First-principles data

Q: What does HSE06 give for AgAuSn<sub>2</sub>Se<sub>4</sub> in Fmm2?
A: The theoretical E<sub>g</sub>^SOC is 0.00 eV.

Task: estimate the HSE06 result for TaMoTe<sub>4</sub> in Pmn2<sub>1</sub>.
Answer: theoretical E<sub>g</sub>^SOC 0.00 eV

Q: What does r2SCAN give for Sr<sub>2</sub>In<sub>5</sub>Sn<sub>4</sub> in C2/m?
A: The theoretical E<sub>g</sub>^SOC is 0.00 eV.

Q: What does r2SCAN give for Co<sub>3</sub>Pt in Imm2?
A: The theoretical E<sub>g</sub>^SOC is 0.00 eV.

Task: estimate the HSE06 result for Mg2WN3 in C2/c.
Answer: theoretical E<sub>g</sub>^SOC 0.00 eV

Q: What does r2SCAN give for SrMg<sub>2</sub>PtGa in I4mm?
A: The theoretical E<sub>g</sub>^SOC is 0.00 eV.

Q: What does r2SCAN give for Pt<sub>2</sub>CuAu in C2/m?
A: The theoretical E<sub>g</sub>^SOC is 0.00 eV.

Task: estimate the r2SCAN result for LiAu<sub>5</sub> in Cmmm.
Answer: theoretical E<sub>g</sub>^SOC 0.00 eV

Q: What does HSE06 give for Ba<sub>2</sub>Au<sub>7</sub>Sb in P-4m2?
A: The theoretical E<sub>g</sub>^SOC is 0.00 eV.

Task: estimate the r2SCAN result for HfZr<sub>12</sub>Al<sub>3</sub> in P4/mmm.
Answer: theoretical E<sub>g</sub>^SOC 0.00 eV

Task: estimate the r2SCAN result for Li2UNb3N6 in C2/m.
Answer: theoretical E<sub>g</sub>^SOC 0.00 eV

Task: estimate the HSE06 result for Y8Sn5Ge in I-4.
Answer: theoretical E<sub>g</sub>^SOC 0.00 eV